First-principles data

Formula & Space group & Case & Functional & Remark & Result \\
\hline
Y6As2PTe3 & P-1 & neutral P interstitial, 36-atom cell & DFT (LDA) & - & electronic DOS in a window of about ±0.4 eV centered on the Fermi energy 0.329 states/eV per atom \\
SrRhO4 & C2/c & - & EV93 & - & electronic DOS in a window of about ±0.4 eV centered on the Fermi energy 0.488 states/eV per atom; spin polarization near the Fermi level 33.57 %; largest on-site spin moment 1.181 Bohr magnetons \\
SrCaBi6 & P4/mmm & La substituting for Sr, 1 in 4 & DFT (PBEsol) & doubtful & electronic DOS in a window of about ±0.4 eV centered on the Fermi energy 0.549 states/eV per atom \\
ordered Sn0.5Ge0.4Si0.1 & Cm & Sb at the Sn position (Sb_Sn) (site 5 of 5), 6.67% Sb doping & hybrid DFT (HSE06) & - & electronic DOS in a window of about ±0.4 eV centered on the Fermi energy 0.177 states/eV per atom \\
PtRh2Y & C2/m & - & HSE03 & - & electronic DOS in a window of about ±0.4 eV centered on the Fermi energy 0.508 states/eV per atom \\
Mn6Fe6Co2Ni & Cm & - & hybrid DFT (HSE06) & - & electronic DOS in a window of about ±0.4 eV centered on the Fermi energy 0.942 states/eV per atom \\
ZnLiPdBa & R3m & - & hybrid DFT (HSE06) & - & electronic DOS in a window of about ±0.4 eV centered on the Fermi energy 0.482 states/eV per atom \\
FeSc2S4 & I41/amd & neutral Sc vacancy (V_Sc), 28 atoms/cell & DFT (r2SCAN) & - & electronic DOS in a window of about ±0.4 eV centered on the Fermi energy 0.279 states/eV per atom; spin polarization near the Fermi level -95.51 %; net magnetic moment of the simulation cell (spin only) 19 Bohr magnetons; largest on-site spin moment 3.680 Bohr magnetons \\
Nb4Ta2As3P3 & Imm2 & neutral As vacancy (V_As) (site 1 of 3), 48 atoms/cell & DFT (LDA) & - & electronic DOS in a window of about ±0.4 eV centered on the Fermi energy 0.340 states/eV per atom \\
Y2NiPd7P4 & C2 & middle pair & hybrid DFT (HSE06) & - & electronic DOS in a window of about ±0.4 eV centered on the Fermi energy 0.299 states/eV per atom \\
InPd2Zr3 & P4/mmm & neutral Pd vacancy (V_Pd), 24 atoms/cell & hybrid DFT (HSE06) & - & electronic DOS in a window of about ±0.4 eV centered on the Fermi energy 0.726 states/eV per atom \\
Ti5Pt3 & Cmmm & Pd substituting for Pt (next to 4 Pt and 8 Ti), 1 in 12 & r²SCAN+rVV10 & - & electronic DOS in a window of about ±0.4 eV centered on the Fermi energy 1.151 states/eV per atom \\
LuAgSn & P31m & Sb substituting for Sn (next to 3 Ag and 6 Lu), 1 in 9 & DFT (r2SCAN) & - & electronic DOS in a window of about ±0.4 eV centered on the Fermi energy 0.224 states/eV per atom \\
CsCl-type RuV & - & Fe at the vanadium position (Fe_V), 6.25% Fe doping & BEEF-vdW & - & electronic DOS in a window of about ±0.4 eV centered on the Fermi energy 1.411 states/eV per atom; spin polarization near the Fermi level 20.99 %; net magnetic moment of the simulation cell (spin only) 1.787 Bohr magnetons; largest on-site spin moment 2.795 Bohr magnetons \\
Ni3Ti2 & Cmcm & Pt at the Ni position (Pt_Ni) (next to 7 Ni and 5 Ti), 8.33% Pt doping & hybrid DFT (HSE06) & - & electronic DOS in a window of about ±0.4 eV centered on the Fermi energy 0.454 states/eV per atom \\
BiSc4Te2Se & P2/m & Sb at the Bi position (Sb_Bi), 1-in-4 replacement & BEEF-vdW & - & electronic DOS in a window of about ±0.4 eV centered on the Fermi energy 0.624 states/eV per atom \\
ZnPd6Nb & P4/mmm & - & hybrid DFT (HSE06) & - & electronic DOS in a window of about ±0.4 eV centered on the Fermi energy 0.245 states/eV per atom \\
YNi2Ga & P63/mmc & neutral Ni-on-Y antisite, 32-atom cell & hybrid DFT (HSE06) & - & electronic DOS in a window of about ±0.4 eV centered on the Fermi energy 0.465 states/eV per atom \\
Ni4Pt4Ge5Si3 & Cm & Co at the Ni position (Co_Ni) (next to 3 Ge and 3 Si), 1-in-8 replacement & HSE12s & - & electronic DOS in a window of about ±0.4 eV centered on the Fermi energy 0.235 states/eV per atom \\
In3MoZr4 & P4/mmm & neutral antisite Zr on the Mo sublattice (Zr_Mo), 32 atoms/cell & hybrid DFT (HSE06) & - & electronic DOS in a window of about ±0.4 eV centered on the Fermi energy 0.536 states/eV per atom \\
Cu3SbS4 & Pmn21 & Ge at the Sb position (Ge_Sb), 1-in-4 replacement & DFT (PBEsol) & - & electronic DOS in a window of about ±0.4 eV centered on the Fermi energy 0.312 states/eV per atom \\
Sn4In2CuAu & P2/m & - & MS-B86bl & - & electronic DOS in a window of about ±0.4 eV centered on the Fermi energy 0.432 states/eV per atom \\
WZrN & P4/nmm & F at the N position (F_N), 1-in-8 replacement & r²SCAN+SOC & - & electronic DOS in a window of about ±0.4 eV centered on the Fermi energy 0.816 states/eV per atom \\
TiNi2Al & P63/mmc & neutral Ti-on-Ni antisite, 32-atom cell & HISS & - & electronic DOS in a window of about ±0.4 eV centered on the Fermi energy 0.389 states/eV per atom \\